Calculated properties

[r2SCAN] Ga_As centre near the interface of Al₂O₃-capped In₀.₅Ga₀.₅As(110), 9.1 Å into the In0.5Ga0.5As from interface 2, the lower (110) face of In0.5Ga0.5As against Al2O3, at a site bonded to 2 Ga + 2 In (remark: one site in one model; shallow levels aren't counted): stable charge state at the VBM of In₀.₅Ga₀.₅As = 0.00 e, favored charge state under n-type-limit conditions, EF = EC of In₀.₅Ga₀.₅As = -1 e
[HISS] an In vacancy near the interface of pseudomorphic In0.5Ga0.5As on InP(001), 2.2 Å into the In0.5Ga0.5As from interface 1, at a site bonded to 4 As (remark: one site in one model; shallow levels aren't counted; a nearby site is lower; a lower state of another sort isn't counted; the defect moves or rebonds away from this site): stable charge state at the VBM of In₀.₅Ga₀.₅As = 3 e, favored charge state under n-type-limit conditions, EF = EC of In₀.₅Ga₀.₅As = -3 e